DFT results

An isolated sheet of InGaCl6 was studied in r2SCAN meta-GGA (remark: doubtful: the cell and its end members may not have kept one structure), where its mixing energy relative to isostructural InCl3 and GaCl3 sheets equals 5.195 meV/atom.